DFT results

Zr3TiN2 (space group Amm2); DFT (r2SCAN); mean nearest-neighbour (NN) distance of titanium for a coordination number of 3 2.106 Å